Computed values

At the LDA level, ZnCdSSe (Pmm2, orthorhombic) (+2% biaxial strain in the (010) plane) shows a mean atomic volume of 24 Å3/atom.
At the HSE06@PBE level, NbTaO5 (Pmn21, orthorhombic) (-3% biaxial strain in the (001) plane) shows a computed energy band gap of 3.9 eV.
According to WC, TiAl (titanium monoaluminide) (I41/amd, tetragonal) has a density of states N(E) averaged over approximately EF ± 0.2 eV of 0.564 states/eV per atom and a mean Fermi velocity ⟨vF⟩ of 3.041 10⁵ m/s.
At the PBE level, VRb4S4 (P-43m, cubic) (-1% biaxial strain in the (110) plane) shows a mean atomic volume of 33 Å3/atom.